[one-shot HSE06 on r2SCAN+rVV10 orbitals and geometries] free-standing brookite TiO2 nanosheet with (001) faces and 6 cation layers, Miller indices referred to a 9.2 × 5.4 × 5.1 Å cell, 5 H2O adsorbed per 50 Å² surface cell on each side (remark: not checked against measurements; some molecules are loosely bound and turn easily; sensitive to the arrangement of H): change in ionisation energy from the bare film (from the bulk band edge, mean of both faces) = -1.12 eV
[one-shot HSE06 on r2SCAN+rVV10 orbitals and geometries] antipolar Pbca HfO2 (100) slab in vacuum (6 cation layers), Miller indices referred to a 10.0 × 5.2 × 5.0 Å cell, 1 H2O adsorbed per 26 Å² surface cell on each side (remark: not checked against measurements; sensitive to the arrangement of H): change in ionisation energy from the bare film (from the bulk band edge, mean of both faces) = -0.90 eV
[one-shot HSE06 on r2SCAN+rVV10 orbitals and geometries] free-standing Hf0.5Zr0.5O2 slab (parent phase: non-polar orthorhombic Pbcn, orientation: (010), cation layers: 6), 4.9 x 5.7 x 5.2 Å reference cell for hkl, interleaved Hf and Zr planes, top and bottom surfaces each with 2 H2O adsorbed per 26 Å² cell (remark: not checked against measurements; it may have no barrier to the lower form; sensitive to the arrangement of H; only metastable): change in ionisation energy from the bare film (from the bulk band edge, mean of both faces) = -1.30 eV
[one-shot HSE06 on r2SCAN+rVV10 orbitals and geometries] slab model of the orthorhombic Pca21 ZrO2 (111) surface (free-standing, 5 cation layers), polar c axis, coverage of 4 HF per 46 Å² on each face (remark: not checked against measurements; some molecules are loosely bound and turn easily; sensitive to the arrangement of H): change in ionisation energy from the bare film (from the bulk band edge, mean of both faces) = 0.27 eV
[one-shot HSE06 on r2SCAN+rVV10 orbitals and geometries] freestanding Al2O3 thin film with (100) surfaces and 6 cation layers derived from the bulk θ structure (C2/m), indexed on a 11.8 × 2.9 × 5.6 Å cell, 2×1 cell, with 2 × (O replaced by NH) on each face per 33 Å² cell (remark: not checked against measurements; sensitive to the arrangement of H): change in ionisation energy from the bare film (from the bulk band edge, mean of both faces) = -1.23 eV